Simulation summary

Within r2SCAN+rVV10, CO2 adsorbed on Si(100)-(2×1) with one OH and one H per dimer, all OH on the same side of the row (molecular adsorbate, areal density 0.85 nm⁻²) (remark: at best metastable, as a reacted form is lower in r2SCAN+rVV10) is found to have a net atoms-in-molecules (Bader) charge on the adsorbate of -0.02 e and a ΔE_vac on adsorption of 0.11 eV.
the reaction Co(CH2CHCH2)* → Co* + CH2CHCH2* on Co/Si-terminated CoSi(100) precovered with 8.5 SiCl per nm² (1.17 nm² surface supercell) was studied in optB88-vdW//rev-vdW-DF2 (remark: the same calculation in rev-vdW-DF2 missed its lab check on clean surfaces' barriers; the layer rearranges into a higher form than its reference, and a lower one may exist; the program warned about an electronic state; an adsorbed state may be short-lived; the search may have missed a lower arrangement of the layer; a lower path may have been missed; no saddle, and the path may rise further), where its proposed-path E_max relative to infinitely separated product adsorbates equals 0.25 eV.
Within r²SCAN, substitutional Mg on the Zr site complexed with the O vacancy (MgZr–VO) in monoclinic zirconium oxide in #14 (charge 0, on the O site with 3 Zr at 2.05 to 2.16 Å, atom: O with 3 Zr at 2.10 to 2.23 Å and 1 Mg at 2.23 Å, 2.2 Å from the defect) is found to have a QTAIM atomic charge of O in the ground state of -1.38 e and a shift in the QTAIM atomic charge of O from its value in the defect-free crystal of -0.02 e.
CH3CH2CH2 adsorbed on the Al/Rh termination of RhAl(110) was studied in rev-vdW-DF2 (remark: this method missed its lab check), where its formation energy (reference species: CH4(g), H2(g)) equals 1.74 eV.
Within HSE06 on r2SCAN geometries, Hf-doped β-Ga2O3 (C2/m, 4.17% of Ga sites substituted, 1.6×10²¹ cm⁻³) (periodic neutral impurity centers of C1h symmetry, 6 O in the first coordination shell, pristine r2SCAN lattice vectors, non-SOC calculation) (remark: this method missed its lab check) is found to have a calculated energy gap change due to doping, between the band edges of host character of -0.043 eV.
Within CCSD(T)//ωB97X-D3(BJ), the gas-phase dissociative electron attachment e⁻ + SiF3I → SiF2I⁻ + F (remark: not checked against measurements) is found to have a thermochemical reaction threshold ΔE(0 K) of 3.92 eV.
Within transition-state theory on r2SCAN+rVV10, the reaction RuO4 → RuO3* + O* at a full inhibitor layer of trichloro(propyl)silane (bound by Si(nPr)Cl3 → SiC3H7Cl2* + Cl*; 1.7 per nm²) on clean TiN (100) facet (1.78 nm² slab cell, gas phase at 10 Pa) (remark: not checked against measurements; with estimated vibrations) is found to have a log10(k_rev/s⁻¹) at 250 °C of 7.9.
an La_Zr + V_O complex at the (010)-plane 180° domain wall in Pca2₁ orthorhombic ZrO2 (Pbca-type DW (tetragonal-mode reversal, no polar-layer shift), charge state +1, complex at (0, 0, 0) and (-0.25, -0.25, -0.25) of the nonpolar parent, 3-coordinate O site, 54 Å² of DW per complex, DW migration with O crossing the cation plane) was studied in r2SCAN+rVV10 (remark: not checked against measurements; the defect changes its form as the wall passes; a layer can be half reversed, so the wall's places are only nominal; uncorrected for its images' field, which can attract the wall), where its domain-wall step barrier through the defect, easier direction equals 0.632 eV, its migration barrier for the domain-wall step through the defect, harder direction equals 1.832 eV, its overall DW propagation barrier across the defect site (easier direction) equals 0.765 eV and its largest overall uphill energy for the domain wall to get past the defect, harder of the two directions equals 1.946 eV.
Within r²SCAN, an O atom (bonded to 3 In and 1 Zn; 3.00 Å from the defect) at interstitial H (charge -1; as a hydroxyl; nearest metals In at 2.5 Å, In at 2.5 Å, In at 2.8 Å, Zn at 2.8 Å and In at 3.0 Å) in melt-quenched amorphous InGaZnO4 (quench rate 270 K/ps) (remark: such values missed their lab check; a learned potential made the glass; metals trap two of the electrons, and in HSE06 such forms are almost never as stable as charge +1) is found to have a ¹⁷O C_Q of 2.37 MHz and an asymmetry parameter η of the electric field gradient tensor of 0.79.
Within LAK on r2SCAN geometries, an O atom (bonded to 1 Ga and 2 Zn; 3.70 Å from the defect) at interstitial H (charge -1; as H on metal; nearest metals Zn at 1.7 Å, Zn at 1.8 Å, Ga at 2.5 Å, Zn at 3.1 Å and Ga at 3.3 Å) in amorphous oxide of Ga and Zn in the atomic ratio 1:1 (remark: such values missed their lab check; a learned potential made the glass; usually not the lowest form at this charge) is found to have a ¹⁷O C_Q of 3.51 MHz.
Ru substituted at the Ti position in non-crystalline Ti35Al15N50 (site-averaged) was studied in PBEsol on r2SCAN geometries (remark: not checked against measurements; a learned potential made the glass; some hops don't start from their lowest state; sites were chosen for an easy hop of the host's atom), where its migration barrier into a neighboring Ti vacancy equals 0.58 eV.
P_Rh in Rh(100) (site depth 3.7 Å) was studied in rev-vdW-DF2, where its h_P above the clean-surface top atomic plane equals -3.69 Å, its displacement Δr of P from its nominal lattice site equals 0.05 Å, its nearest P–Rh separation equals 2.62 Å, its Bader charge on P equals -0.04 e and its maximum host-atom displacement equals 0.04 Å.
Within r2SCAN+rVV10//rev-vdW-DF2, bond cleavage in adsorbed SiH3F yielding SiH3* + F* on the Mo/Si termination of tetragonal MoSi2(110) (remark: the same calculation in rev-vdW-DF2 missed its lab check; it probably has a faster way to split) is found to have an energy barrier for the surface reaction from the adsorbed initial state of 0.75 eV and an apparent activation energy relative to the gas-phase reactant of -0.75 eV.
Zn_Al point defect close to the interface of amorphous Al2O3 on amorphous InGaZn4O7 (0.4 Å into the amorphous InGaZn4O7 from interface 1, at a site bonded to 5 O, Fermi level at the VBM of amorphous InGaZn4O7, against hcp Zn and fcc Al) was studied in HSE06 (remark: one site in one model; a hybrid's energy for a metal is a doubtful reference; not checked against measurements), where its E^f (q = 0) equals 5.58 eV and its E^f (q = -1) equals 6.28 eV.
Within r²SCAN, H trapped at a vacancy of Al in NiAl in Pm-3m (H next to 2 Ni and 2 Al, one Ni atom moved from its own site to a site of Al) is found to have an energy quantum of the softest of the three localised hydrogen vibrations with the host held fixed of 107 meV, a H vibrational energy ħω (middle of three modes, frozen host lattice) of 145 meV and a highest vibrational mode energy ħω of H (host atoms fixed) of 157 meV.
Within scalar-relativistic MP2, an isolated system of one neutral oxygen atom and one neutral krypton atom (lowest-energy electronic solution found, classical scattering integral over the repulsive part of the pair potential, energy as ECM) (remark: not checked against measurements) is found to have a momentum-transport cross section for collisions at 100 eV of 2.59 Å², a momentum-transport cross section for collisions at 300 eV of 1.57 Å², a momentum-transport cross section for collisions at 1000 eV of 0.742 Å² and a momentum-transport cross section for collisions at 3000 eV of 0.329 Å².
the aqueous equilibrium [VOF4(H2O)]²⁻ + F⁻ ⇌ [VOF5]³⁻ + H2O was studied in ωB97M-V/SMD//B3LYP-D4 with 12 explicit outer waters (remark: this method missed its lab check; the method's mean absolute error on like measurements is 1.8 log units), where its common logarithm of the equilibrium binding constant at 25 °C equals -3.3 and its standard free energy of reaction (ΔG°_r, 25 °C) equals 18.9 kJ/mol.
Within r²SCAN, substitutional Cu on the Y site (CuY) in YAl3N4 in #8 (atomically ordered alloy) (remark: the spin is unsure) is found to have an unpaired-electron count n_unp at a net charge of +4 of 0.0, an unpaired-electron count n_unp at a net charge of 0 of 2, an unpaired-electron count n_unp at a net charge of -1 of 1, an unpaired-electron count n_unp at a net charge of -2 of 0.0, a local magnetic moment on the Cu atom in charge state 0, within its PAW sphere of 0.67 Bohr magnetons and a local magnetic moment on the Cu atom in charge state -1, within its PAW sphere of 0.48 Bohr magnetons.
gaseous Ta(OH)2 (name: dihydroxotantalum) was studied in CCSD(T)//ωB97X-D3(BJ) (remark: not checked against measurements), where its E(neutral) − E(anion) at the anion's equilibrium geometry equals 0.65 eV.
Ge–Si bond oxidation in Ge(SiH3)3-SiH3 (SiGe model cluster) by aqueous HO2⁻ (3 more waters included explicitly, 1 mol dm⁻³ etchant, oxidation proceeds stepwise) was studied in LC-ωPBE-D3(BJ)/SMD//B3LYP-D4 (remark: this method missed its lab check), where its relative Gibbs energy of the pre-reactive complex (25 °C, separated reactants as zero) equals 26.9 kJ/mol, its ΔG for forming the first intermediate from the separated reactants at 25 °C, prior to bond cleavage equals 23.7 kJ/mol, its Gibbs free energy of the second intermediate (bond cleaved, nothing in its place) relative to the separated reactants at 25 °C equals 24.0 kJ/mol, its Gibbs energy of the third transition state relative to the separated reactants (Ge-O forms and O-O breaks, 25 °C) equals 69.1 kJ/mol and its product-complex free energy at 25 °C, referenced to the free reactants equals -390.3 kJ/mol.
The reaction Si-H* + SiMe3(NMe2) → Si-SiMe3* + HNMe2 (SiMe3(NMe2) = (dimethylamino)trimethylsilane) on α-cristobalite SiO2(101) (Si-H coverage 4.9 nm⁻²) (1.63 nm² slab cell, gas phase at 10 Pa) was studied in transition-state theory on optB88-vdW//r2SCAN+rVV10 (remark: r2SCAN+rVV10 missed its lab check on sticking probabilities; with estimated vibrations), where its log10 of the rate constant from the adsorbed state in s⁻¹ at 250 °C equals -8.0.
the addition reaction MoO2Cl2 + HCHO → Mo(HCOO)(OH)Cl2 in the gas phase was studied in r2SCAN-D4//ωB97X-D3(BJ) (remark: not checked against measurements), where its relative enthalpy ΔH of the singlet TS in step 2 of 2 at 298 K (separated reactants as zero) equals 165.8 kJ/mol.
Within B2GP-PLYP-D3(BJ)//ωB97X-D3(BJ), the gas-phase ion-pair formation e⁻ + Ti(SH)4 → Ti(SH)3⁺ + SH⁻ + e⁻ (remark: not checked against measurements) is found to have a thermochemical reaction threshold ΔE(0 K) of 8.62 eV.
Within ωB97M-V//ωB97X-D3(BJ), CoO⁻ formation by gas-phase elimination of atomic H from Co(O)H⁻ (remark: not checked against measurements; a ground state's spin is unsure) is found to have a ΔE of dissociation at 0 K of 3.31 eV.
The reaction CF3C2H4SH → C3H4F3S* + H* (by S-H scission, opening one of the surface's Si-N bonds) on amorphous Si3N4 with 4.3 NH2 and 4.3 NH per nm² (1.16 nm² cell) was studied in r2SCAN+rVV10 (remark: this method missed its lab check on barriers; its edge-sharing tetrahedra may be unusually reactive; one patch of a glass that a learned potential made; the slab has a lower form), where its barrier height measured from the adsorbed state equals 0.66 eV and its saddle-point energy relative to the isolated reactants equals -0.13 eV.
Within ωB97M-V/C-PCM//B3LYP-D4, the aqueous cleavage of the Sn-O bond of Sn(OH)3-OGa(OH)2(H2O) (a cluster model of an oxide of In, Ga, Zn or Sn, such as IGZO or ITO) by OH⁻ (3 further explicit waters, etchant at 1 mol/L, hydrolysis) (remark: this method missed its lab check; the metal has fewer neighbors than in many solids, so may react far more easily than its film; the metal may hold too few waters; ωB97M-V's barriers on metals are below measured ones; forms with a further bridge, which can be much lower, were left out) is found to have a ΔG‡(25 °C, largest rise from reactants or any earlier minimum) of 47.0 kJ/mol and a base-10 logarithm of the per-bond Eyring rate in s⁻¹ at 25 °C and an etchant concentration of 1 mol L⁻¹ of 4.6.
The reaction SiH3CH3(g) → SiH2CH3* + H* (dissociative adsorption; SiH2CH3 goes to the Si atom and H to the Ge atom) at the two atoms of one dimer (bare Si and bare Ge) on clean Si0.5Ge0.5(001)-2×1, strained to the lattice of Si (−2.0%) (2.36 nm² cell) was studied in transition-state theory on RPBE//r2SCAN+rVV10 (remark: r2SCAN+rVV10 missed its lab check on barriers; one random arrangement of the alloy), where its lg(r/s⁻¹) per free surface site, gas → TS, 1 Torr, 400 °C equals -3.3, its lg(r/s⁻¹) per free surface site, gas → TS, 1 Torr, 600 °C equals -2.1, its lg(r/s⁻¹) per free surface site, gas → TS, 1 Torr, 800 °C equals -1.2 and its lg(r/s⁻¹) per free surface site, gas → TS, 1 Torr, 1000 °C equals -0.6.
an isolated system of one neutral lanthanum atom and one neutral osmium atom (lowest-lying state found, measured from the free-atom dissociation limit) was studied in scalar-relativistic MP2 (remark: not checked against measurements; lacks spin-orbit coupling, which matters here), where its E_int at R = 1.1 Å equals 192.4 eV, its E_int at R = 1.2 Å equals 116.7 eV, its E_int at R = 1.3 Å equals 69.52 eV and its E_int at R = 1.4 Å equals 39.78 eV.
Within HSE06+D3(BJ)//r2SCAN+rVV10, monolayer MoSe2 with an adsorbed Ru_2 cluster (unreacted with the surface) (remark: the same calculation in r2SCAN+rVV10 missed its lab check; rests on an intact structure that is metastable against reacting with the surface; the flat form isn't level) is found to have an energy of the heaped or upright form less the flat-lying form of 0.58 eV.
An O atom (bonded to 2 In and 2 Zn at 2.01 to 2.31 Å) in non-crystalline In–Ga–Zn oxide with [In]:[Ga]:[Zn] = 1:1:2 (pristine structure from quench run 4) was studied in r2SCAN with semicore states (remark: such values missed their lab check; a learned potential made the glass; the sign means little, as η is near 1), where its ¹⁷O C_Q equals -3.00 MHz.
beryllium- and titanium-codoped wurtzite GaN, with 8.33% and 8.33% of cation sites occupied, respectively (stress-free, Ga40Be4Ti4N48 SQS supercell, one configuration) was studied in r2SCAN+rVV10, where its mean BEC of Ga perpendicular to c equals 2.66 e, its mean transverse (Born) effective charge Z*T of Ga for displacement and polarization along c equals 2.81 e, its mean BEC of Be perpendicular to c equals 1.85 e, its mean transverse (Born) effective charge Z*T of Be for displacement and polarization along c equals 2.07 e, its mean BEC of Ti perpendicular to c equals 3.50 e and its mean transverse (Born) effective charge Z*T of Ti for displacement and polarization along c equals 3.92 e.
the reaction SiBr* → Br* + Si* on Si-terminated Mo3Si(110) was studied in rev-vdW-DF2 (remark: not checked against measurements), where its reaction energy at infinite separation of the adsorbed species equals -0.27 eV.